First-principles data

orthorhombic Nb5Ge4 in No. 62 by anisotropic Eliashberg theory in PBEsol -> anisotropic Eliashberg T_c 5.2 K
orthorhombic Ca3Pd4P4 in No. 47 by anisotropic Eliashberg theory in PBEsol -> anisotropic Eliashberg T_c 0.2 K